Simulation summary

aqueous-phase oxidation of Cd(OH)(H₂O)₂-SeH (a model cluster for CdSe) with Br₂ at the Cd-Se bond, 3 further explicit waters, etchant at 1 mol/L, multistep oxidation by ωB97M-V/SMD//B3LYP-D4 (remark: this method missed its lab check; the vibrations don't confirm a saddle; includes the metal's uptake of water; the metal may hold too few waters) -> ΔG(TS5, Cd-Se breaking) at 25 °C relative to separated reactants -100.7 kJ mol⁻¹